Simulation summary

| Formula | Symmetry | System | Method | Remark | Result |
|---|---|---|---|---|---|
| clean surface of InGaZnO4 in the amorphous phase | - | surface Zn atom (bonded to 3 O, and to Cl of the adsorbate; 1.7 Å below the adsorbate-free surface's top heavy atom) beside reacted SiH2Cl2 (split into ClH2Si (on O and Zn) and Cl (on Ga)), adsorbate coverage of 0.86 per nm² | HSE06 ΔSCF on r2SCAN+rVV10 geometries | its lab check passed, but had no case like this; one small patch, and a learned potential made the glass; its calibration, in a metal, may not carry over; other products may be lower | Zn 2p3/2 XPS peak position on a binding-energy scale zeroed at the adsorbate-free surface's vacuum level and calibrated with one measured line 1027.82 eV |
| H dopant at the coincident-lattice interphase boundary between Rh(111) and body-centred cubic Ta(110) | - | 0.75 nm² of interface per solute atom, supercell with 6:5 surface cells, rotation angle 19.5°, in-plane strains in Ta of -0.4% and -2.4% | PBEsol | the same calculation in r2SCAN missed its lab check; an idealized interface, with no sites tried inside the Ta; the conductor would break within itself first | free-surface minus interface segregation energy per solute atom (Rice-Wang, negative = embrittling), with the solute on the Rh fracture surface -0.68 eV |
| krypton–mercury neutral-atom pair in isolation | - | lowest electronic state found, relative to the separated-atom limit | scalar-relativistic Hartree-Fock | not checked against measurements | potential energy of interaction with the atoms 1.4 Å apart 50.36 eV; potential energy of interaction with the atoms 1.5 Å apart 35.08 eV; potential energy of interaction with the atoms 1.6 Å apart 24.75 eV; potential energy of interaction with the atoms 1.8 Å apart 12.80 eV; potential energy of interaction with the atoms 2 Å apart 6.972 eV; potential energy of interaction with the atoms 2.2 Å apart 3.964 eV |
| NiSi | Pnma | suspended 1 nm diameter [010]-oriented nanowire, one 22-atom Ni11Si11 unit per period, alternative magnetic configuration with atomic moments totaling 0.44 μB, the largest 0.1 μB | r2SCAN | - | energy above the non-magnetic state per 22-atom cell -0.003 eV |
| a-In–Ga–Zn–O with cation ratio In:Ga:Zn = 1:1:2 | - | Zn atom (bonded to 4 O; 3.77 Å from the defect) at an O vacancy (charge +2; the missing O was bonded to 2 Ga and 1 Zn; nearest metals Ga at 2.1 Å, Zn at 2.4 Å, Zn at 3.1 Å, Ga at 3.2 Å and Zn at 3.5 Å) | LAK on r2SCAN geometries | such values missed their lab check; a learned potential made the glass | electric quadrupole interaction constant C_Q(⁶⁷Zn) 14.6 MHz |
| RuO(OH)* + H* → RuO* + H2O* on Al-terminated RuAl(100) | - | - | harmonic transition-state theory on optB88-vdW//rev-vdW-DF2 | the same calculation in rev-vdW-DF2 missed its lab check on barriers; a lower path, on which other bonds change too, may exist; only an estimate, as no saddle converged | log₁₀(k_1/s⁻¹), forward step, per site with θ = 1 for each adsorbed reactant, T = 200 °C 0.4; log₁₀(k_1/s⁻¹), forward step, per site with θ = 1 for each adsorbed reactant, T = 300 °C 2.7; log₁₀(k_1/s⁻¹), forward step, per site with θ = 1 for each adsorbed reactant, T = 400 °C 4.2 |
| elementary step SiHOH* → OH* + SiH* over the Si termination of hexagonal MoSi2(10-11) | - | - | harmonic transition-state theory on r2SCAN+rVV10//rev-vdW-DF2 | the same calculation in rev-vdW-DF2 missed its lab check on barriers | log10 of the forward rate coefficient in s⁻¹ at 200 °C 10.6; log10 of the forward rate coefficient in s⁻¹ at 300 °C 11.0; log10 of the forward rate coefficient in s⁻¹ at 400 °C 11.3; log10(k_rev/s⁻¹) at 300 °C, per site at unit coverages 7.8 |
| gas-phase dissociation Al(EtCp)Me → AlMe + EtCp | - | - | B2GP-PLYP-D3(BJ)//ωB97X-D3(BJ) | not checked against measurements | BDE at 0 K 1.98 eV |
| N_O defect in a-In-Zn-O (In/Zn = 1/1) | - | O site originally coordinated by two Zn at 1.86 and 1.88 Å and one In at 2.07 Å | DD-PBE0 | a learned potential made the glass; not checked against measurements, and a related check on crystals missed; a single hole may be bound too weakly; one site in one model | effective electron correlation energy (U) 0.69 eV |
| gaseous RuO2I2 | - | name: diiododioxoruthenium | ωB97X-D3(BJ) | - | Hirshfeld charge q(Ru) 0.63 e; Hirshfeld atomic charge of each O -0.26 e; Hirshfeld atomic charge of each I -0.06 e |
| an extra Ag atom in amorphous W4N | - | relaxed from the largest voids, mean over sites | r2SCAN | this method missed its lab check; a learned potential made the glass; the glass settled further at some sites; single hops understate the barrier to diffusion | energy barrier of the most facile single hop 2.47 eV; E_sol(TS) of the lowest-barrier hop, ref. bulk Ag 4.36 eV |
| CH3C(CH3)CH3(ads) → CH3C(CH2)CH3(ads) + H(ads) on the Ru(10-15) surface | - | - | harmonic transition-state theory on optB88-vdW//rev-vdW-DF2 | the same calculation in rev-vdW-DF2 missed its lab check on barriers | log10 of the forward rate coefficient in s⁻¹ at 200 °C 12.6; log10 of the forward rate coefficient in s⁻¹ at 300 °C 12.7; log10 of the forward rate coefficient in s⁻¹ at 400 °C 12.8; log10(k_rev/s⁻¹) at 300 °C, per site at unit coverages 5.6 |
| CH3CCH2(ads) → CH3CCH(ads) + H(ads) on CoSi(100) with mixed Co/Si termination | - | - | r2SCAN+rVV10//rev-vdW-DF2 | not checked against measurements; the slab's lower magnetic state isn't used | reaction energy with each species adsorbed separately 0.73 eV |
| a-In–Ga–Zn–O with cation ratio In:Ga:Zn = 3:1:1 | - | In atom (bonded to 5 O at 2.05 to 2.31 Å) (the higher in coupling of 2 such), melt-quench model no. 2, without defects | r2SCAN with semicore states | such values missed their lab check, which had only other elements; a learned potential made the glass | ¹¹⁵In NQCC (C_Q) -174 MHz |
| β-Si3N4(0001) surface with 6.0 NH2 and 6.0 NH groups per nm² | - | C atom (in C12H30HfN3; bonded to 3 H and C; one of 6 alike) of the adsorbed product of the step N-H* + Hf(NEt2)4 → N-Hf(NEt2)3* + HNEt2, adsorbate coverage of 0.67 per nm² | r2SCAN+rVV10 | the product may have lower forms | bond distance R(C–H) 1.09 angstrom; C–C bond length 1.53 angstrom; height above the topmost non-hydrogen atom of the adsorbate-free surface 5.6 angstrom |
| α-AlF3 | R-3c | interstitial Cu | HSE06 | a lower state may be missing; less sure for a partly filled d or f shell; a charge may not be stable; the host's gap may be too narrow; this method missed its lab check | (+1/0) donor level above the valence band 9.05 eV; (+1/0) donor level below the conduction band 1.49 eV; (0/-1) acceptor level above the valence band 9.28 eV; (0/-1) acceptor level below the conduction band 1.25 eV |